First-principles data

Calculations on Li4Rh7P6 (space group Im-3m) with a learned potential, at 300 K with vibrations, on a structure that the potential relaxed and DFT didn't yield a V(300 K) from an ML potential including phonons of 13.45 Å3/atom.

With DFT-r2SCAN, we obtain for SrVO3F (space group Pnma) an average volume per atom of 13 Å3/atom.

Calculations on SrHgO2 (space group R-3m) with DFT-r2SCAN (remark: without LO-TO splitting) yield a highest Γ-point phonon frequency of 656 cm^-1.

With DFT-r2SCAN, we obtain for barium zinc oxide (space group P3_121) a G of 36 GPa and a Young's modulus of 96 GPa.